First-principles data

* orthorhombic AlB5N6 in Amm2: PBE+D3 ΔE_f -1.1 eV/atom
* ScGaN2 in Cm: LDA mean atomic volume 12 A^3/atom
* rhombohedral Ag3AsO3 in R3c, +2% biaxial strain in the (0001) plane: PBEsol mean atomic volume 14 A^3/atom
* Li2ZrWO6 in R3: PET-MAD-S 1.6 (machine-learned potential) wavenumber of the lowest-lying optical phonon at the Brillouin zone centre (negative if imaginary) 156.8 cm⁻¹
* trigonal Cd2SSe in P3m1, +1.5% uniaxial strain along [0001]: Stillinger-Weber (force field) (remark: without LO-TO splitting) ω_max(Γ) 360 cm⁻¹
* Ba2PbHfO6 in P4/mmm: r²SCAN (remark: doubtful: it includes the strain energy of another functional's geometry) ΔE_f -2.8 eV/atom
* hexagonal Ta4C3Si in P63/mmc: r²SCAN bulk modulus B 281 GPa
* orthorhombic PbSi3O8 in Cmmm: HSE06 computed band-gap energy 3.2 eV
* monoclinic MoW2GeSi5 in Cm, -3% uniaxial strain along [010]: PBE mean atomic volume 14 A^3/atom
* hcp In in P63/mmc: PBE Debye temperature Θ_D from the average sound velocity 80.47 K [measured: In (tetragonal, I4/mmm): Debye temperature = 109 K (approximate)]
* rhombohedral MgAlInO4 in R3m: PBEsol mass per unit volume 4.872 g/cm3, ⟨d_NN⟩ 1.944 Å, unit-cell edge length a 3.285 Å, cell length c 25.17 Å, mean Mg-site bond distance (CN = 4) 1.968 Å
* hexagonal close-packed lanthanum, +1.6% biaxial strain in the (0001) plane, other dimensions held: PET-OMat-S (machine-learned potential) (remark: without LO-TO splitting) ω_max(Γ) 38 cm⁻¹
* GeSnC in P3m1: PBEsol ΔE_f 0.6 eV/atom
* NiO in Fm-3m, -0.75% biaxial strain in the (001) plane: LDA (remark: not the ground state) DOS near E_F (about ±0.2 eV) 0.943 states/eV per atom, mean carrier speed at the Fermi energy 4.141 10⁵ m/s, largest local spin magnetic moment μ_spin 0.001 Bohr magnetons [measured: unstrained NiO (Fm-3m): ordered moment = 1.77 μB (for Ni)]
* tetragonal FeMnCaAs2 in I-4m2: PET-OMat-S (machine-learned potential) mean atomic volume 18 A^3/atom
* kappa-Fe3AlC in Pm-3m: r²SCAN net spin moment 1.0 μ_B/atom
* cubic barium titanate in Pm-3m, on the lattice of SrTiO3: GW (G0W0 from PBE) computed band-gap energy 3.2 eV [measured: unstrained BaTiO3 (Pm-3m): band gap = 3.41 eV (thermal gap from high-temperature equilibrium conductivity (above 600 C), conductivity minimum vs PO2)]
* orthorhombic scandium niobate in Pmc21: MACE-MPA-0 (machine-learned potential) wavenumber of the lowest-lying optical phonon at the Brillouin zone centre (negative if imaginary) 104.9 cm⁻¹
* PtSnS2Se2, freestanding sheet, +2.4% biaxial strain in its plane: optB88-vdW VBM depth below vacuum 5.9 eV
* Sn2SeTe3 in P-6m2: LDA DOS near E_F (about ±0.4 eV) 0.542 states/eV per atom
* hexagonal MoNbN2 in P-6m2, at 5 GPa: MACE-MPA-0 (machine-learned potential) mean atomic volume 10 A^3/atom
* BiFe2SbO6 in Cm, +2% biaxial strain in the (100) plane: SevenNet-0 (machine-learned potential) mean atomic volume 15 A^3/atom
* tetragonal Ti2PbBaO6 in P4/mmm: PBEsol0 computed band-gap energy 3.8 eV
* tetragonal thallium monoselenide in I4/mcm: PBE mean atomic volume 29 A^3/atom
* monoclinic GaB4P5 in Cm, +2.4% biaxial strain in the (001) plane, other dimensions held: GFN1-xTB (tight binding) hole eff. mass (directional harmonic avg.) 0.185 m₀, ΔE vs. the undeformed cell 14.84 meV/atom, average of the two in-plane principal stresses (tension taken as positive) 6.753 GPa
* cubic germanium nitride in I-43d, on the lattice of Zr3N4: PBEsol computed smallest valence-to-conduction band gap at the same k-point 2.381 eV
* tetragonal Cd2STe in P-4m2, +1% biaxial strain in the (110) plane: Stillinger-Weber (force field) wavenumber of the lowest-lying optical phonon at the Brillouin zone centre (negative if imaginary) 100.5 cm⁻¹
* trigonal ZnMnOTe in P3m1, -2% biaxial strain in the (0001) plane: PBE DOS near E_F (about ±0.2 eV) 0.124 states/eV per atom, spin polarization near the Fermi level 13.98 %, largest local spin magnetic moment μ_spin 4.422 Bohr magnetons, ΔE vs. the undeformed cell 5.059 meV/atom, average of the two in-plane principal stresses (tension taken as positive) -1.921 GPa
* tetragonal AlTa in P4/mmm, -1% uniaxial strain along [001]: rSCAN DOS near E_F (about ±0.2 eV) 0.397 states/eV per atom, ΔE vs. the undeformed cell 1.067 meV/atom, tension-positive uniaxial stress -1.547 GPa
* tetragonal Zr2ScKO6 in P4/mmm: HSE06 computed smallest valence-to-conduction band gap at the same k-point 3.468 eV
* hexagonal Zr6BSn2 in P-62m: PBE mean atomic volume 21 A^3/atom
* L10 FeNi in P4/mmm: PBEsol wavenumber of the lowest-lying optical phonon at the Brillouin zone centre (negative if imaginary) 212.8 cm⁻¹